Calculated properties

Formula  System  Theory  Remark  s contribution to the local spin moment in the PAW sphere [electrons]  Atomic p spin population (PAW sphere) [electrons]
low-density a-InGaZnO4 (ρ = 5.24 g/cm³)  O atom (neighbours Ga at 1.85 Å (which has 3 O), Zn at 2.02 Å (4 O), In at 2.03 Å (4 O); 3.4 Å from the defect) at an O vacancy (charge +1; the missing O was bonded to 2 In, 1 Ga and 1 Zn; nearest metals Ga at 1.8 Å, Zn at 2.3 Å, In at 2.4 Å, In at 3.1 Å and Ga at 3.7 Å)  LAK on r2SCAN geometries  a learned potential made the glass; this form is never the stable one in HSE06  0.008  0.045